DFT results

When face-centered cubic Au(110) deposited on cubic SiGe(110) is calculated with r2SCAN+rVV10, the shortest interfacial contact distance is 2.36 Å and the interface dipole potential step ΔV is 0.0686 eV.
When orthorhombic Hf3AlN(001) deposited on cubic CdSe(110) is calculated with r2SCAN+rVV10, the shortest interfacial contact distance is 2.64 Å and the interface dipole potential step ΔV is -0.926 eV.
When Fm-3m Pt(100) on I-42m NiSi3P4(100) is calculated with r2SCAN+rVV10 (remark: this method failed a lab check: work of separation), the W_sep is 4.25 J m-2.
We ran r2SCAN+rVV10 on hexagonal PtSb(10-10) deposited on cubic ZnSe(110) and found that its shortest interfacial contact distance is 2.74 Å and its interface dipole potential step ΔV is -0.424 eV.